Simulation summary

dissociation of adsorbed Al(acac)(CH₃)₂ into adsorbed Al(acac)(CH₃) and CH₃ on Mo(111), acac: acetylacetonate
functional: RPBE//rev-vdW-DF2
activation barrier from the adsorbed reactant: 0.57 eV
energy of the transition state relative to the gas-phase reactant: -0.58 eV

m-ZrO₂, Li_Zr defect, charge -1, atom: Zr with 6 O at 2.05 to 2.23 Å, 3.7 Å from the defect
functional: HSE06 ΔSCF on r²SCAN geometries
remark: such values missed their lab check, which had only other elements
core-level Zr 3d binding-energy shift (relative to the perfect crystal): -0.11 eV

tetragonal ZrSiO₄ in I4₁/amd, #141, F_O-Y_Zr pair, global-minimum configuration found for each charge state
functional: HSE
remark: not checked against measurements
relaxation volume (charge +1, Fermi level at the valence band top): 9.4 Å³
relaxation volume (charge +1, Fermi level at the conduction band bottom): 13.8 Å³

barium-doped ZrO₂, antipolar orthorhombic phase (Pbca), 6.25% of cation sites doped, 3.12% of oxygen sites vacant as compensation, film constrained in plane to the (001) net of the polar phase, biaxially strained by +2%, own lowest-energy orientation, alloy modeled by one Zr₃₀Ba₂O₆₂ SQS
functional: r²SCAN+rVV10
volume per cation site: 34.78 Å³
mean in-plane stress (positive if tensile): 4.2 GPa

pristine TiN(100), surface Ti atom (bonded to 5 N, and to Cl of the adsorbate; 0.1 Å below the adsorbate-free surface's top heavy atom; one of 2 alike) beside intact adsorbed AlMeCl2, adsorbate coverage of 0.86 per nm²
functional: r²SCAN+rVV10
shortest bond length Ti-N: 2.04 Å
longest bond length Ti-N: 2.23 Å
bond length Ti-Cl (to the adsorbate): 2.65 Å

the reaction SiHCl3* → SiHCl2* + Cl* on Si-terminated IrSi(011) (axes b < a < c) precovered with 3.8 PF3 per nm², 1.57 nm² cell
functional: rev-vdW-DF2
remark: this method missed its lab check on clean surfaces' barriers; a lower path, on which other bonds change too, may exist
activation barrier from the adsorbed reactant: 1.23 eV
energy of the transition state relative to the gas-phase reactant: 0.89 eV

gaseous Ru(CO)3(NH3), name: amminetricarbonylruthenium
functional: G0W0@ωB97X-D3(BJ)//ωB97X-D3(BJ)
remark: not checked against measurements
binding energy of occupied level 1 (counted from the highest, with levels of like energy grouped): 7.3 eV
binding energy of occupied level 2 (counted from the highest, with levels of like energy grouped): 7.6 eV
binding energy of occupied level 3 (counted from the highest, with levels of like energy grouped): 8.2 eV
binding energy of occupied level 4 (counted from the highest, with levels of like energy grouped): 9.2 eV
binding energy of occupied level 5 (counted from the highest, with levels of like energy grouped): 13.2 eV
binding energy of occupied level 6 (counted from the highest, with levels of like energy grouped): 13.7 eV

4H-SiC, B_C-Be_Si pair, global-minimum configuration found for each charge state
functional: r²SCAN
remark: not checked against measurements
lowest principal value of the elastic dipole (positive if it expands the crystal) (charge -1, Fermi level at the valence band top): -1.1 eV
middle principal value of the elastic dipole (positive if it expands the crystal) (charge -1, Fermi level at the valence band top): 7.1 eV
highest principal value of the elastic dipole (positive if it expands the crystal) (charge -1, Fermi level at the valence band top): 11.5 eV

B4 ZnO, Si_Zn-V_O pair, μ_tot(q = +3) = 1 μB, μ_tot(q = +2) = 0 μB
functional: DD-r²SCAN
remark: one charge is never the lowest (negative U); the pair isn't bound at some charges; such barriers missed their lab check, and real ones can be far lower
Marcus capture barrier (electron capture at charge +3): 0.07 eV
classical capture barrier from the configuration-coordinate curves (hole capture at charge +2): 0.11 eV
Marcus capture barrier (hole capture at charge +2): 0.11 eV

amorphous InGaZnO_x (In/Ga/Zn molar ratio 1/2/1), O atom (bonded to 2 Ga and 1 Zn at 1.88 to 2.03 Å), pristine, quenched model 5
functional: r²SCAN with semicore states
remark: such values missed their lab check; a learned potential made the glass
quadrupole coupling C_Q of ¹⁷O: 3.89 MHz

CH₃-functionalized amorphous SiO₂ (4.1 Si-CH₃ per nm²), one impact of a neutral 15 eV Ar atom, θ = 0°, aim point 0.1 Å from the topmost Si atom, impact parameters 1.28 Å to H at 1.7 Å above the top and 1.40 Å to C at 0.8 Å above the top, T = 0 K, depth positive below the host's topmost atom and negative above
functional: r²SCAN molecular dynamics
remark: the total energy wasn't well conserved; one trajectory, not a mean; a learned potential made the glass
kinetic energy of the slab (at 1.3 fs): 0.00 eV
kinetic energy of the slab (at 8.8 fs): 0.00 eV
kinetic energy of the slab (at 16.3 fs): 0.05 eV
kinetic energy of the slab (at 23.8 fs): 0.61 eV
kinetic energy of the slab (at 32.8 fs): 2.19 eV
kinetic energy of the slab (at 44.8 fs): 4.10 eV

cubic HfN in Fm3̄m, #225, vacancy-assisted gallium migration, Hf-site species + V_Hf pair, chemical-potential range cut off by elemental precipitation or spontaneous vacancies, stability against other compounds not imposed
functional: r²SCAN
remark: this method missed its lab check; diffusion in real samples may be far faster
activation energy of diffusion with equilibrium vacancies (Hf-rich): 4.03 eV
activation energy of diffusion with equilibrium vacancies (N-rich): 3.15 eV

aqueous Si-O scission with H₃PO₄ as the etching species (Si(OH)₃-OSi(OH)₂F cluster for SiO₂), microsolvated by 3 extra waters, 1 mol/L etchant, associative route
functional: r²SCAN-D4/SMD//B3LYP-D4
remark: this method missed its lab check
Gibbs energy barrier at 25 °C (largest rise from the reactants or any minimum reached first): 65.8 kJ/mol
log10 of the Eyring rate per bond in s⁻¹ (25 °C, 1 mol/L of etchant): 1.3

HfSiO4 in I41/amd, N on O's site next to a vacancy of O, charge +3, atom: N with 1 O at 1.57 Å, 1 Si at 1.81 Å and 2 Hf at 2.24 to 2.34 Å, part of the defect
functional: r²SCAN ΔSCF
remark: such values missed their lab check
core-level N 1s binding-energy shift (relative to N on O's site at charge -1): 5.38 eV
initial-state part of the N 1s shift (relative to N on O's site at charge -1): 5.24 eV
final-state (screening) part of the N 1s shift (relative to N on O's site at charge -1): 0.14 eV

lutetium-doped HfO₂ in the polar Pca2_1 phase, Lu on 6.25% of cation sites with compensating V_O on 1.56% of O sites, (111) film, εxx = εyy = -2%, single SQS cell (Hf₃₀Lu₂O₆₃)
functional: r²SCAN+rVV10
mean Born effective charge of Lu: 3.85 e
mean Born effective charge of Hf: 5.17 e
mean Born effective charge of O: -2.59 e

one Nb atom on free-standing monolayer 1H-WS2 with a vacancy of one W and all its six S neighbours, where it lands
functional: r²SCAN+rVV10
Bader charge of Nb: 1.05 e
Hirshfeld moment of Nb: 0.07 μB
net spin moment: 1 μB
shortest Nb-S distance: 2.44 Å
shortest Nb-W distance: 2.89 Å

near-interface interstitial H atom in the HfO₂-on-GaAs(110) stack, 6.2 Å into the GaAs from interface 2, the lower (110) face of GaAs against HfO2, bonded to 1 As + 1 Ga at charge +1, bonded to 1 Ga at charge -1
functional: r²SCAN
remark: one site in one model; a metastable level in HSE06; the same calculation in HSE06 missed its lab check
transition level above valence band of GaAs (0/-1): 0.20 eV

Ga₂O₃ in the amorphous phase, nearest metal to an H on metal at an O vacancy holding one H (charge -1; with two electrons trapped on metals)
functional: r²SCAN ΔSCF
remark: not checked against measurements; a learned potential made the glass; some sites aren't minima in HSE06; some sites include a lasting rearrangement of the glass
scatter (1σ) of the core-level Ga 2p binding-energy shift (over 24 sites where that is Ga): 0.29 eV

the reaction H2* → 2 H* on Ir(111) precovered with 2.5 (Cp) per nm², 1.61 nm² cell
functional: rev-vdW-DF2
remark: this method missed its lab check on clean surfaces' barriers; the saddle is mainly another motion than the bond's breaking
activation barrier from the adsorbed reactant: 0.21 eV
reverse activation barrier from the separately adsorbed products: 1.03 eV
energy of the transition state relative to the gas-phase reactant: 0.10 eV

unmodified silver (111), ordered monolayer of the phosphonic acid C11H25O4P (R-PO(OH)2 → RPO3H* + ½ H2, R = 11-hydroxyundecyl), 4.63 × 10¹⁴ molecules/cm², 1 per cell
functional: BEEF-vdW on rev-vdW-DF2 geometries
remark: this kind of calculation missed its lab check; such changes were mostly too negative
change in work function on coating: -0.07 eV

gallium zinc oxide (amorphous, 1 Ga per 2 Zn), 84 O atoms, pristine, quenched model 4
functional: r²SCAN
remark: not checked against measurements; a learned potential made the glass
mean initial-state O 1s binding-energy shift (of the 15 bonded to 4 Zn, relative to the mean of all): 0.05 eV

gas-phase dissociative electron attachment e⁻ + Zr(OMe)4(NCMe) → Zr(OMe)3(NCMe) + OCH3⁻, NCMe: acetonitrile
functional: PBE0-D3(BJ)//ωB97X-D3(BJ)
remark: not checked against measurements
thermochemical threshold energy at 0 K: 2.46 eV

δ-ZnCl2(100), ligand transfer Cl* + Zn(C2H5)2 → C2H5* + ZnCl(C2H5), which hands C2H5 to a top Zn atom (originally bonded to 4 Cl), 1.82 nm² cell
functional: HSE06-D3(BJ)//r²SCAN+rVV10
remark: r2SCAN+rVV10 missed its lab check on barriers; a lower path may exist; the saddle may be that of another motion
activation barrier (from the adsorbed state): 0.77 eV
transition-state energy (relative to the separated reactants): 0.17 eV
reverse barrier (from an intermediate): 0.18 eV
overall barrier (largest rise from any state to a later one, desorption included): 1.16 eV

layered hexagonal (held flat) Al0.67Sc0.33N with As on 4.17% of the anion sites, stress-free, one quasi-random Al32Sc16N46As2 cell
functional: r²SCAN+rVV10
volume per cation site: 22.52 Å³
c/a ratio: 1.231